When perovskite SrTiO3 with 4 Ca for Sr in 8 formula units (one quasi-random cell, (111) film at 0% biaxial strain, space group P1, pseudocubic axes a ≤ b ≤ c) is calculated with r2SCAN+rVV10 (remark: not checked against measurements), the a is 3.852 Å, the lattice constant b is 3.857 Å, the c-axis length is 3.890 Å and the V_f.u. is 57.80 Å³.
When perovskite SrHfO3 with 2 Ga for Hf and 1 O vacancy in 8 formula units (lowest arrangement found, stress-free, space group Amm2, pseudocubic axes a ≤ b ≤ c) is calculated with DFT (LDA) (remark: not checked against measurements; its symmetry isn't settled), the a is 3.987 Å, the lattice constant b is 3.987 Å, the c-axis length is 3.997 Å, the V_f.u. is 63.53 Å³, the mean octahedron–anion–octahedron bond angle is 159.1 degrees and the largest cell-angle deviation Δθ_max from 90° is 0.1 degrees.
When layered hexagonal (held flat) GaN with B on 4.17% of the cation sites (clamped to the wurtzite phase's (0001) plane at -2% biaxial strain, one quasi-random Ga46B2N48 cell) is calculated with r2SCAN+rVV10 (remark: not checked against measurements), the lattice constant a is 3.088 Å and the unit-cell parameter c is 5.534 Å.
We ran hybrid DFT (HSE06) on polar orthorhombic (Pca21) Hf₀.₅Zr₀.₅O₂ with Fe on 6.25% of the cation sites and compensating vacancies on 1.56% of the O sites (zero pressure, one Hf₁₅Zr₁₅Fe₂O₆₃ SQS) (remark: not checked against measurements) and found that its lattice constant a is 5.254 Å, its b is 5.038 Å and its unit-cell parameter c is 5.077 Å.
We ran DFT (LDA) on perovskite SrTiO₃ with 1 Zn and 2 Nb both substituting for Ti per 4 formula units (zero-stress geometry in P1, lowest-energy atomic arrangement found, axes chosen so that a_pc ≤ b_pc ≤ c_pc) (remark: not checked against measurements) and found that its a is 3.919 Å, its lattice constant b is 3.929 Å, its c-axis length is 3.930 Å, its V_f.u. is 60.51 Å³, its mean octahedron–anion–octahedron bond angle is 162.7 degrees and its largest cell-angle deviation Δθ_max from 90° is 0.2 degrees.
We ran DFT (r2SCAN) on LaPbPd (P-62m, no. 189) and found that its a is 7.857 Å and its c-axis length is 4.217 Å.
When Ruddlesden-Popper Sr2TiO4 (stress-free, space group I4/mmm, the ideal Ruddlesden-Popper cell's axes a ≤ b) is calculated with DFT-PBEsol, the a is 3.872 Å, the lattice constant b is 3.872 Å, the c-axis length is 12.498 Å and the V_f.u. is 93.69 Å³.
When polar orthorhombic (Pca21) HfO₂ with Y on 6.25% of the cation sites and compensating vacancies on 1.56% of the O sites ((111)-oriented film at +2% biaxial strain, single Hf₃₀Y₂O₆₃ special quasirandom structure) is calculated with DFT (LDA) (remark: not checked against measurements), the lattice constant a is 5.232 Å, the b is 5.035 Å and the unit-cell parameter c is 5.060 Å.
When h-BN-like AlN with 33.3% Gd substitution on the cation sublattice, layers constrained to be planar (epitaxially strained to the (0001) plane of the wurtzite phase at -1% biaxial strain, single Al₃₂Gd₁₆N₄₈ SQS) is calculated with DFT (LDA) (remark: not checked against measurements), the lattice constant a is 3.294 Å and the unit-cell parameter c is 5.086 Å.
We ran r2SCAN+rVV10 on rutile TiO2 ((101) film at -1% biaxial strain, space group P21/c, the ideal rutile cell's axes) (remark: not checked against measurements) and found that its a is 4.562 Å, its lattice constant b is 4.538 Å, its c-axis length is 2.958 Å, its V_f.u. is 30.61 Å³ and its largest cell-angle deviation Δθ_max from 90° is 0.9 degrees.
When Sc-substituted GaN in the rocksalt structure (Sc cation-site fraction 12.5%) (zero pressure, one Ga₄₂Sc₆N₄₈ SQS) is calculated with DFT (LDA), the lattice constant a is 4.219 Å.
We ran DFT-PBEsol on polar o-ZrO₂ co-doped on the cation sublattice with Sr (6.25%) and Mo (6.25%) (zero pressure, one Zr₂₈Sr₂Mo₂O₆₄ SQS) (remark: not checked against measurements) and found that its lattice constant a is 5.275 Å, its b is 5.081 Å and its unit-cell parameter c is 5.104 Å.
We ran DFT (r2SCAN) on polar orthorhombic (Pca21) HfO2 with Ni on 6.25% of the cation sites and compensating vacancies on 3.12% of the O sites (stress-free, one quasi-random Hf30Ni2O62 cell) (remark: not checked against measurements) and found that its lattice constant a is 5.225 Å, its b is 5.030 Å and its unit-cell parameter c is 5.072 Å.
When h-BN-like AlN with 25% Sc substitution on the cation sublattice, layers constrained to be planar (epitaxially strained to the (0001) plane of the wurtzite phase at 0% biaxial strain, single Al₃₆Sc₁₂N₄₈ SQS) is calculated with DFT (LDA) (remark: not checked against measurements), the lattice constant a is 3.203 Å and the unit-cell parameter c is 4.395 Å.
When zinc blende AlN co-doped with 4.17% Zn and 2.08% V on the cation sites (zero pressure, one Al₄₅Zn₂VN₄₈ SQS) is calculated with DFT (LDA) (remark: not checked against measurements), the lattice constant a is 4.352 Å.
As measured, Al3Pd2 (P-3m1) has a = 4.22, c = 5.15 Å (Ni2Al3 type (D5_13), hexagonal, X-ray diffraction). When δ-Al₃Pd₂ is calculated with RPBE, the a is 4.2769 Å and the c-axis length is 5.238 Å.